First-principles data

| formula | space group | case | method | remark | formation energy from the elements [eV atom⁻¹] | observed |
|---|---|---|---|---|---|---|
| HfSiO4 | I41md | - | DFT (PBEsol) | - | -2.96 | HfSiO4 (hafnon (zircon structure), I41/amd): formation enthalpy = -2050.6 kJ/mol (298 K, drop solution calorimetry) |
| BPS4 | I-4 | - | DFT-LDA | - | -0.44 | - |
| CaTi2O5 | Pmmn | - | DFT (PBE) | - | -3.12 | - |
| V3BiSb | R-3m | - | rev-vdW-DF2 | doubtful: it includes the strain energy of another functional's geometry | 0.03 | - |
| Ba4Pt2LiAuAs4 | Imm2 | - | vdW-DF2 | doubtful: it includes the strain energy of another functional's geometry | -0.98 | - |
| BiSbS3 | R3m | 2D sheet, thickness 1 layer | DFT-LDA | - | -0.37 | - |
| cubic AlN | F-43m | - | DFT (PBE) | doubtful: it includes the strain energy of another functional's geometry | -1.32 | AlN (hexagonal, P63mc): formation enthalpy = -318 kJ/mol (298 K) |
| InAl3O6 | R3 | - | DFT (PBE) | - | -2.56 | - |
| GeSiO4 | Cmmm | - | rSCAN | doubtful: it includes the strain energy of another functional's geometry | -2.37 | - |
| HfNb3O8 | Pmmm | - | DFT (r2SCAN) | doubtful: it includes the strain energy of another functional's geometry | -2.91 | - |
| WAsI | Pm | - | DFT-LDA | doubtful: it includes the strain energy of another functional's geometry | 0.06 | - |
| CuSn4 | Ccce | - | DFT (PBEsol) | - | -0.03 | - |